DFT results

I41/a SrMoO4(001) on Fm-3m NaCl(100) by r2SCAN+rVV10 with HSE06 band edges => VBO (film − the substrate) 0.02 eV, CBO (film − the substrate) -1.49 eV